Calculated properties

crystal, symmetry, functional, nearest neighbours (Ti–C) [Å], nearest neighbours (Sc–C) [Å], nearest neighbours (Sc–Ga) [Å]
tetragonal Sc₂TiGaC, P4/mmm, r2SCAN, 2.10, 2.22, 3.06